First-principles data

CaPt4Au8 [I4/mmm] was studied in r²SCAN, where its permittivity at 633 nm (ε1) equals -4.2 and its permittivity at 633 nm (ε2) equals 15.
Cs3Tl2NpSe6 [C2/m] was studied in r2SCAN+rVV10, where its states at the Fermi level per eV per atom of its element (Tl 6s) equals 0.78, its states at the Fermi level per eV per atom of its element (Tl 6p) equals 0.019, its states at the Fermi level per eV per atom of its element (Np 6d) equals 0.65, its states at the Fermi level per eV per atom of its element (Np 5f) equals 0.51 and its states at the Fermi level per eV per atom of its element (Se 4p) equals 0.35.
Within r2SCAN+rVV10, CuInSb2Se5 [Cmc21] is found to have a band centre from the valence band top (filled shells, Sb 5s) of -8.94 eV, an electrons per atom (filled shells, Sb 5p) of 2.5, an electrons per atom (filled shells, Se 4p) of 4.5 and a band centre from the valence band top (filled shells, Se 4p) of -3.17 eV.
WPd6In [P4/mmm] was studied in r²SCAN, where its site moments (W) equals 0.47 μB.
Within r2SCAN shifted to the HSE06 gap, Sr3CaBi2O9 [P-1] is found to have a refractive index at long wavelengths of 2.07, an electronic permittivity of 4.28, a refractive index at 589 nm of 2.19, a birefringence at long wavelengths of 0.047, a birefringence at 589 nm of 0.071 and an onset of direct absorption at 1 per μm of 2.61 eV.
Within r2SCAN+rVV10, ScI2 [P6_3mc] is found to have a width of hyperbolic range of 1.12 eV and a mean interband ε2 from 800 to 2500 nm of 0.74.
Within r²SCAN, Nb4MnPt5 [P4/mmm] is found to have a calculated band gap of 0.00 eV.
Within r²SCAN, Ni15IrZn4 [P4/mmm] is found to have a states at the Fermi level of 0.70 per eV per atom.